First-principles data

| Formula | Space group | Method | Product of resistivity and electron mean free path along the least favourable axis [×10⁻¹⁶ Ω m²] | Current spin polarization [%] |
|---|---|---|---|---|
| Al2FeNi9 | P4/mmm | DFT (r2SCAN) | 17.1 | 49 |